Calculated properties

When the (110) surface of Na4SiTe4 (P-43m) is calculated with DFT-r2SCAN, the surface energy is 0.13 J/m2.

When TaPt2B (Cmcm) (no spin) is calculated with DFT-r2SCAN, the density is 18.12 g/cm³, the cohesive energy is 6.96 eV/atom and the states at Fermi level is 0.588 per eV per atom.

When rhombohedral Fe6WO12 (R-3) is calculated with DFT-r2SCAN, the volume is 11.6 Å³/atom.

In experiments on HfN (Fm-3m), the work function is 3.7 eV. We ran DFT-r2SCAN on a (10-10) slab of hexagonal HfN (hafnium nitride) (P63/mmc) and found that its work function is 3.28 eV.

When orthorhombic Ti2MnNiSi2 (103) (Pmn21) is calculated with r2SCAN+rVV10, the surface energy is 2.52 J/m2.

We ran r2SCAN+rVV10 on orthorhombic ZrSn2O6 (Pbcn) and found that its formation energy is -2.54 eV/atom.

We ran DFT-r2SCAN on monoclinic La3Ag3Al2 (Pm) (remark: the magnetic order is undecided) and found that its largest atomic moment is 0.15 μB, its magnetisation is 0.02 T, its size of the spin polarisation at Fermi level is 6 % and its lead of parallel spins over the best other order is 0.0 meV per magnetic atom.

When Mg6Ti8N9 (P-3m1) is calculated with DFT-r2SCAN, the volume is 12.1 Å³/atom.

We ran DFT-r2SCAN on ζ-vanadium(V) oxide (element: Li) and found that its mean binding energy of Li in the voids is 3.81 eV, its mean voltage on filling with Li is 3.81 V, its swelling on filling with Li is -1.0 %, its Li atoms taken up per formula unit is 0.33 and its energy above rivals once filled with Li is 8 meV per atom.

We ran RPBE on monoclinic Th2TcCo3 (C2/m) (compare: mixture) and found that its volume in RPBE is 17.35 Å³ per atom, its formation energy in RPBE is -0.129 eV per atom and its largest moment on an atom in RPBE is 0.79 μB.

When low-temperature Mn4Al11 (double counting: fixed, bands: pbesol, kelvin: 600) is calculated with PBEsol+DMFT at 600 K with a fixed double counting, paramagnetic, the paramagnet's gap by DMFT is 0.0 eV, the mass enhancement by DMFT is 2.98, the electronic heat capacity coefficient γ by DMFT, per formula unit is 77.9 mJ/(mol K²), the paramagnet's largest lasting local moment along one axis by DMFT is 1.50 μB and the largest instantaneous local moment along one axis by DMFT is 2.38 μB.

When hexagonal Fe3Bi (P63/mmc) is calculated with r2SCAN with spin-orbit coupling in second variation, the orbital moment of the most magnetic atom in r2SCAN is 0.074 μB.

We ran r2SCAN+rVV10 on Mg5SiP2 (C2/c) and found that its formation energy is -0.55 eV/atom.

When monoclinic Co3MnF12 (C2/c) is calculated with r2SCAN+U, the shear modulus is 35 GPa and the Young's modulus is 79 GPa.

When BiCrBPTe6 (P21) is calculated with r2SCAN+rVV10, the density is 6.35 g/cm³, the energy above competing phases is 143 meV/atom, the cohesive energy is 3.25 eV/atom and the states at Fermi level is 0.11 per eV per atom.

We ran DFT-r2SCAN on tetragonal TaFe2Rh (P4mm) and found that its volume is 13.7 Å³/atom.

We ran DFT-r2SCAN on ScCr2Si2 (I4/mmm) and found that its formation energy is -0.47 eV/atom.

When rhombohedral Pd3S8 (R-3) is calculated with PBEsol+DMFT at 600 K with a fixed double counting, paramagnetic, the paramagnet's gap by DMFT is 0.0 eV, the mass enhancement by DMFT is 1.10, the electronic heat capacity coefficient γ by DMFT, per formula unit is 12.1 mJ/(mol K²), the largest instantaneous local moment along one axis by DMFT is 0.94 μB and the paramagnet's largest lasting local moment along one axis by DMFT is 0.08 μB.

We ran r2SCAN+U on orthorhombic CuAuCrO5 (Cmc21) and found that its volume is 15.0 Å³/atom.

We ran DFT-r2SCAN on monoclinic CaRuO5 (P21/c) and found that its density is 3.84 g/cm³, its energy above competing phases is 69 meV/atom and its cohesive energy is 4.72 eV/atom.

When trigonal Rh2OS2 (P-3c1) is calculated with r2SCAN+rVV10, the volume is 14.2 Å³/atom.

We ran DFT-r2SCAN on triclinic Ga5C4 (P-1) and found that its density is 3.10 g/cm³, its energy above competing phases is 87 meV/atom, its cohesive energy is 4.87 eV/atom and its states at Fermi level is 0.19 per eV per atom.

When Sr3ZrO5 (C2/m) is calculated with DFT-r2SCAN, the volume is 16.1 Å³/atom.

We ran DFT-r2SCAN on rhombohedral Ti6CrFe5N2 (R-3m) and found that its largest atomic moment is 2.40 μB, its magnetisation is 0.43 T and its size of the spin polarisation at Fermi level is 21 %.